First-principles data

Compound  System  Method  Remark  Result
amorphous InGaZnO4  O atom (bonded to 1 In, 1 Ga and 2 Zn; 3.98 Å from the defect) at interstitial H (charge -1; as H on metal; nearest metals Zn at 1.7 Å, Zn at 1.7 Å, Ga at 2.2 Å, In at 2.8 Å and In at 3.0 Å)  HSE06 on r²SCAN geometries  such values missed their lab check; a learned potential made the glass; usually not the lowest form at this charge  ¹⁷O NMR quadrupolar coupling parameter C_Q 3.45 MHz
non-crystalline In–Ga–Zn oxide with [In]:[Ga]:[Zn] = 1:3:6  O atom (bonded to 2 Ga and 1 Zn; 3.03 Å from the defect) at interstitial H (charge -1; as H on metal; nearest metals Zn at 1.7 Å, In at 1.9 Å, Zn at 2.8 Å, Zn at 2.9 Å and Zn at 3.2 Å)  r²SCAN  such values missed their lab check; a learned potential made the glass; usually not the lowest form at this charge  ¹⁷O NMR quadrupolar coupling parameter C_Q 3.96 MHz; η (EFG) 0.72
non-crystalline In–Ga–Zn oxide with [In]:[Ga]:[Zn] = 1:2:1  O atom (bonded to 1 In, 1 Ga and 2 Zn; 3.87 Å from the defect) at interstitial H (charge -1; as H on metal; nearest metals Ga at 1.6 Å, Zn at 2.1 Å, Ga at 2.7 Å, Ga at 3.1 Å and Ga at 3.2 Å)  r²SCAN  such values missed their lab check; a learned potential made the glass; usually not the lowest form at this charge; includes a lasting rearrangement of the glass  ¹⁷O NMR quadrupolar coupling parameter C_Q -2.57 MHz; η (EFG) 0.63
non-crystalline In–Ga–Zn oxide with [In]:[Ga]:[Zn] = 4:2:3  O atom (bonded to 1 In, 1 Ga and 2 Zn; 2.48 Å from the defect) at an O vacancy holding two H (charge 0; as two H on metals; the missing O was bonded to 2 In and 2 Ga; nearest metals Ga at 1.7 Å, Ga at 2.2 Å, In at 2.4 Å, In at 2.4 Å and Zn at 3.6 Å)  r²SCAN  such values missed their lab check; a learned potential made the glass  ¹⁷O NMR quadrupolar coupling parameter C_Q 4.34 MHz; η (EFG) 0.22
non-crystalline Ga₂O₃  O atom (bonded to 3 Ga at 1.83 to 1.99 Å) (the lower in coupling of 2 such), sample 4, generated by quenching, no defect introduced  r²SCAN with semicore states  such values missed their lab check; a learned potential made the glass  ¹⁷O NMR quadrupolar coupling parameter C_Q 4.91 MHz
amorphous In-Ga-O with In:Ga = 1:1  O atom (bonded to 2 In and 2 Ga; 3.54 Å from the defect) at an O vacancy holding one H (charge -1; as H on metal; the missing O was bonded to 3 In and 1 Ga; nearest metals In at 2.0 Å, Ga at 2.1 Å, In at 2.2 Å, In at 2.4 Å and Ga at 3.2 Å)  r²SCAN  such values missed their lab check; a learned potential made the glass; it may ionize in a larger cell; metals trap two of the electrons, and in HSE06 such forms are almost never as stable as charge +1  ¹⁷O NMR quadrupolar coupling parameter C_Q 3.56 MHz; η (EFG) 0.65
non-crystalline In–Ga–Zn oxide with [In]:[Ga]:[Zn] = 1:3:2  O atom (bonded to 1 In, 1 Ga and 1 Zn; 3.67 Å from the defect) at an O vacancy (charge 0; the missing O was bonded to 1 In, 1 Ga and 1 Zn; nearest metals Ga at 1.4 Å, Zn at 1.6 Å, In at 2.4 Å, Ga at 3.1 Å and In at 3.4 Å)  r²SCAN  such values missed their lab check; a learned potential made the glass  ¹⁷O NMR quadrupolar coupling parameter C_Q 5.06 MHz; η (EFG) 0.29